Simulation summary

| formula | space group | system | functional | result |
|---|---|---|---|---|
| monoclinic Ba2CaB2O6 (20-1) surface | C2/m, no. 12 | top layer BO, then Ba | DFT-r2SCAN | perpendicular relaxation of the outermost boron atoms away from the slab's central plane -0.36 angstrom; perpendicular relaxation of the outermost oxygen atoms away from the slab's central plane -0.25 angstrom |
| orthorhombic caesium selenocyanate (010) surface | Pnma, no. 62 | top layer CsSeCN, then CsSeCN | r2SCAN+rVV10 | perpendicular relaxation of the outermost cesium atoms away from the slab's central plane -0.05 angstrom; perpendicular relaxation of the outermost carbon atoms away from the slab's central plane 0.05 angstrom; perpendicular relaxation of the outermost nitrogen atoms away from the slab's central plane 0.04 angstrom; perpendicular relaxation of the outermost selenium atoms away from the slab's central plane 0.04 angstrom |